DFT results

At the DFT-r2SCAN level, Sr2Ca3O5 in C2/m shows a formation energy of -3.1 eV atom⁻¹.
At the r2SCAN+U level, CrBF₆ in R3m shows a formation energy of -2.9 eV atom⁻¹.
According to r2SCAN+rVV10, Bi₃GaAg₃Sc in Pm has a formation energy of -0.2 eV atom⁻¹.
At the r2SCAN+rVV10 level, RhC2O5 in P21/c shows a formation energy of -1.1 eV atom⁻¹.
According to DFT-r2SCAN, Sc₅Ge₂ in P4/mmm has a formation energy of -0.6 eV atom⁻¹.
At the r2SCAN+rVV10 level, Ti₃ScSb₄ in Fmmm shows a formation energy of -0.7 eV atom⁻¹.
At the DFT-r2SCAN level, WZrB₄ in Cmmm shows a formation energy of -0.6 eV atom⁻¹.
At the DFT-r2SCAN level, Zn₂Cr in P6₃/mmc shows a formation energy of -0.1 eV atom⁻¹.
At the DFT-r2SCAN level, ScZn₂F₇ in P1̄ (spin-unpolarized) shows a formation energy of -3.2 eV atom⁻¹.
According to DFT-r2SCAN, BaC₈ in Cmmm (spin-unpolarized) has a formation energy of -0.1 eV atom⁻¹.
At the DFT-r2SCAN level, praseodymium trihydride in Pnnm shows a formation energy of -0.6 eV atom⁻¹.
According to DFT-r2SCAN, PtRh₁₁CrMo₃ in Amm2 has a formation energy of -0.2 eV atom⁻¹.